Computed values

Q: What does DFT (LDA) give for Si substituting for As (site 1 of 2) in Al3PAsSb [P3m1] (1 in 8) (remark: doubtful: it includes the strain energy of another functional's geometry)?
A: The substitution energy E_sub is 1.61 eV.